{"compound": "Sc3Cu2Zn", "space_group": "P4/mmm", "system": "-1% strain applied along the [110] axis", "method": "HSE06", "calculated band gap [eV]": 0.00}